First-principles data

Calculations on HfCl4 adsorbed on a full inhibitor layer of CF3COOH (bound by CF3COOH + NH2* → C2O2F3* + NH3; 3.4 per nm²) on a-Si3N4 surface bearing 4.3 NH2 groups and 4.3 NH groups per nm² (supercell area of 1.16 nm²) with transition-state theory on ωB97M-V//r²SCAN+rVV10 (remark: not checked against measurements; one patch of a glass that a learned potential made; the slab has a lower form; with estimated vibrations) yield a Arrhenius activation energy of molecular desorption (250 °C) of 1.23 eV, a log10 of the rate constant of molecular desorption in s⁻¹ (150 °C) of 4.1, a log10 of the rate constant of molecular desorption in s⁻¹ (250 °C) of 7.0 and a log10 of the rate constant of molecular desorption in s⁻¹ (350 °C) of 8.9. Calculations on MoCl5 adsorbed on a full inhibitor layer of CF3COOH (bound by CF3COOH + OH* → C2O2F3* + H2O; 3.4 per nm²), less one molecule per cell, on amorphous SiO2 with 4.1 OH/nm² (supercell area of 1.45 nm²) with transition-state theory on HSE06-D3(BJ)//r²SCAN+rVV10 (remark: not checked against measurements; one patch of a glass that a learned potential made; the slab has a lower form; with estimated vibrations) yield a Arrhenius activation energy of molecular desorption (400 °C) of 0.63 eV, a log10 of the rate constant of molecular desorption in s⁻¹ (250 °C) of 10.4, a log10 of the rate constant of molecular desorption in s⁻¹ (400 °C) of 11.8 and a log10 of the rate constant of molecular desorption in s⁻¹ (550 °C) of 12.7. Calculations on tetrakis(tert-butoxo)hafnium adsorbed on a full inhibitor layer of pyridine (bound by pyridine → C5H4N* + ½ H2; 4.7 per nm²), less one molecule per cell, on bare W(110) (1.48 nm² cell) with transition-state theory on r²SCAN+rVV10 (remark: not checked against measurements; with estimated vibrations) yield a Arrhenius activation energy of molecular desorption (250 °C) of 1.29 eV, a log10 of the prefactor of molecular desorption in s⁻¹ (250 °C) of 20.8, a log10 of the rate constant of molecular desorption in s⁻¹ (150 °C) of 5.5, a log10 of the rate constant of molecular desorption in s⁻¹ (250 °C) of 8.4 and a log10 of the rate constant of molecular desorption in s⁻¹ (350 °C) of 10.4. With transition-state theory on r²SCAN+rVV10, we obtain for bis(diethylamino)silane adsorbed on bare Ru(0001) (1.57 nm² cell) a Arrhenius activation energy of molecular desorption (250 °C) of 1.62 eV, a log10 of the prefactor of molecular desorption in s⁻¹ (250 °C) of 19.3, a log10 of the rate constant of molecular desorption in s⁻¹ (150 °C) of 0.1, a log10 of the rate constant of molecular desorption in s⁻¹ (250 °C) of 3.8, a log10 of the rate constant of molecular desorption in s⁻¹ (350 °C) of 6.2 and a log10 of the rate constant of molecular desorption in s⁻¹ (450 °C) of 8.0. With transition-state theory on HSE06-D3(BJ)//r²SCAN+rVV10, we obtain for SiH4 adsorbed on amorphous Al2O3 with 7.2 OH/nm² (supercell area of 1.11 nm²) (remark: not checked against measurements; includes a surface proton's move; one patch of a glass that a learned potential made; the slab has a lower form) a Arrhenius activation energy of molecular desorption (250 °C) of 0.40 eV, a log10 of the rate constant of molecular desorption in s⁻¹ (150 °C) of 9.9, a log10 of the rate constant of molecular desorption in s⁻¹ (250 °C) of 10.8, a log10 of the rate constant of molecular desorption in s⁻¹ (350 °C) of 11.4 and a log10 of the rate constant of molecular desorption in s⁻¹ (450 °C) of 11.8.